Simulation summary

| formula | symmetry | case | functional | remark | surface energy [J/m2] |
|---|---|---|---|---|---|
| Ti₄Pd(1 0 1) slab | I4/mmm | 9.1 Å film | HSE | doubtful: it includes the strain energy of another functional's geometry | 2.00 |